Calculations on YPt5Ga2 (Immm) with r2SCAN yield a calculated electronic band gap Eg with SOC included of 0.00 eV.
Calculations on Sn2Ni2Zr (P4/nmm) with r2SCAN yield a calculated electronic band gap Eg with SOC included of 0.00 eV.
Calculations on AuNi2Se3 (P-3m1) with HSE06 yield a calculated electronic band gap Eg with SOC included of 0.00 eV.
Calculations on Sn2BiNaS4 (Fmm2) with HSE06 yield a calculated electronic band gap Eg with SOC included of 0.00 eV.
Calculations on CuBa4Sb3O12 (Im-3m) with r2SCAN yield a calculated electronic band gap Eg with SOC included of 0.00 eV.
Calculations on SnPt8Ba3 (R3m) with r2SCAN yield a calculated electronic band gap Eg with SOC included of 0.00 eV.
With r2SCAN, we obtain for Al2TaZr2 (P4/mbm) a calculated electronic band gap Eg with SOC included of 0.00 eV.
With r2SCAN, we obtain for ZnPtHf2 (Amm2) a calculated electronic band gap Eg with SOC included of 0.00 eV.